DFT results

compound, symmetry, case, method, result
spinel CdIn2O4, Fd-3m, +1.2% biaxial strain in the (111) plane, MACE-MPA-0 (machine-learned potential), strain-induced change in total energy 2.781 meV per atom; half-trace of the in-plane stress tensor (compression negative) 2.526 GPa
ordered Ga0.25Al0.75N, "Amm2, orthorhombic", uniaxial strain ε = +2% along [100], r²SCAN, strain-induced change in total energy 4.068 meV per atom; uniaxial stress σ (positive in tension) 6.190 GPa
CaAl2S4, R-3m, +3% shear strain between [1-100] and [0001], PBEsol+D3(BJ), strain-induced change in total energy 0.848 meV per atom; τ 0.425 GPa
AlIn2BAs4, "Amm2, orthorhombic", "(001) in-plane biaxial strain of +2.25%, no out-of-plane cell relaxation", LDA, strain-induced change in total energy 10.65 meV per atom; half-trace of the in-plane stress tensor (compression negative) 3.317 GPa
Ba3As2P4N8O6, "P-1, triclinic", uniaxial strain ε = +2.4% along [001], MACE-MPA-0 (machine-learned potential), strain-induced change in total energy 3.315 meV per atom; uniaxial stress σ (positive in tension) 3.114 GPa
Cs5F4Cl, "C2/m, monoclinic", sheared by +2.25% between the [100] and [010] axes, r²SCAN, strain-induced change in total energy 0.689 meV per atom; τ 0.327 GPa
BiSc3SeTe5, "Cm, monoclinic", under biaxial strain of -1% in the (100) plane, r²SCAN+rVV10, strain-induced change in total energy 1.698 meV per atom; half-trace of the in-plane stress tensor (compression negative) -0.910 GPa
tetradymite-type Sb2SeTe2, -, sheared by +6.75% between the [1-100] and [0001] axes, r²SCAN+D3(BJ), strain-induced change in total energy 5.123 meV per atom; τ 0.574 GPa
AlScCu2Se4, "I-42m, tetragonal", under biaxial strain of +1.5% in the (001) plane, PBEsol, strain-induced change in total energy 2.108 meV per atom; half-trace of the in-plane stress tensor (compression negative) 1.005 GPa
stannite SnHgCu2Se4, "I-42m, tetragonal", uniaxial strain ε = +0.5% along [110], PBEsol, strain-induced change in total energy 0.115 meV per atom; uniaxial stress σ (positive in tension) 0.305 GPa
ZnTe, P6422, +4.5% shear strain between [0001] and [1-100], r²SCAN, strain-induced change in total energy 5.192 meV per atom; τ 1.423 GPa
TiSi3C4, "Pmm2, orthorhombic", "(001) in-plane biaxial strain of +1%, no out-of-plane cell relaxation", MS1, strain-induced change in total energy 3.065 meV per atom; half-trace of the in-plane stress tensor (compression negative) 4.491 GPa
GaInB2N4, "Amm2, orthorhombic", uniaxial strain ε = +2.4% along [010], r²SCAN, strain-induced change in total energy 4.864 meV per atom; uniaxial stress σ (positive in tension) 6.692 GPa
beta-V2O5, -, under biaxial strain of +2.4% in the (001) plane, PET-OMAD-S+D3(BJ) (machine-learned potential), strain-induced change in total energy 9.797 meV per atom; half-trace of the in-plane stress tensor (compression negative) 5.708 GPa
ordered MgS0.25Te0.75, "Cm, monoclinic", under biaxial strain of +1% in the (001) plane, PET-OMAD-S (machine-learned potential), strain-induced change in total energy 0.898 meV per atom; half-trace of the in-plane stress tensor (compression negative) 0.470 GPa
Ca3SrTe2S2, "Cmmm, orthorhombic", under biaxial strain of +0.75% in the (001) plane, r²SCAN, strain-induced change in total energy 0.959 meV per atom; half-trace of the in-plane stress tensor (compression negative) 0.695 GPa
Li2CdGeSe2Te2, Fmm2, "+2% biaxial strain in the (010) plane, other dimensions held", PBEsol, strain-induced change in total energy 4.587 meV per atom; half-trace of the in-plane stress tensor (compression negative) 1.308 GPa
ZrAl3-type InPd3, -, "(100) in-plane biaxial strain of +2%, no out-of-plane cell relaxation", OFR2, strain-induced change in total energy 12.64 meV per atom; half-trace of the in-plane stress tensor (compression negative) 6.483 GPa
orthorhombic SiS2, "Ibam, orthorhombic", "under uniaxial strain of -2.25% in the [010] direction, other dimensions fixed", SevenNet-l3i5+D3(BJ) (machine-learned potential), strain-induced change in total energy 0.673 meV per atom; uniaxial stress σ (positive in tension) -0.429 GPa
rhombohedral Al4C3, R-3m, +1% biaxial strain in the (10-10) plane, r²SCAN, strain-induced change in total energy 2.635 meV per atom; half-trace of the in-plane stress tensor (compression negative) 3.684 GPa
Cu2SrO3, "Pmmn, orthorhombic", uniaxial strain ε = -1% along [001], MACE-MPA-0 (machine-learned potential), strain-induced change in total energy 0.403 meV per atom; uniaxial stress σ (positive in tension) -0.949 GPa
Al2AsSb, P-4m2, -1% uniaxial strain along [110], PBEsol+D3(BJ), strain-induced change in total energy 0.498 meV per atom; uniaxial stress σ (positive in tension) -0.596 GPa
CdRbSbBr3Cl3, "P1, triclinic", uniaxial strain ε = -0.8% along [100], BLYP, strain-induced change in total energy 0.182 meV per atom; uniaxial stress σ (positive in tension) -0.116 GPa
Zn3S2Se, "R3m, rhombohedral", under biaxial strain of +4.5% in the (0001) plane, PBEsol, strain-induced change in total energy 32.22 meV per atom; half-trace of the in-plane stress tensor (compression negative) 5.732 GPa